Computed values

r2SCAN run on CaPdNiAl5 (Imm2), neutral Ni vacancy, 32-atom cell finished: mean outward relaxation of the nearest neighbours around the defect = 0.027 Å, largest host-atom relaxation distance = 0.209 Å